Within r2SCAN meta-GGA, a Zn atom (bonded to 4 O; 3.86 Å from the defect) at an O vacancy (charge 0; the missing O was bonded to 2 In and 1 Ga; nearest metals In at 1.0 Å, In at 2.2 Å, Ga at 2.9 Å, Ga at 3.4 Å and Zn at 3.7 Å) in amorphous InGaZnO4 (cooled at 270 K/ps) (remark: not checked against measurements; a learned potential made the glass; the structure isn't a minimum in HSE06; with the core hole its sign may differ) is found to have an initial-state Zn 1s binding energy relative to the average for zinc in the defect-free film of 0.39 eV and a ΔE<sub>B</sub>(Zn 1s, initial state) with respect to the same site in the defect-free cell of 0.12 eV.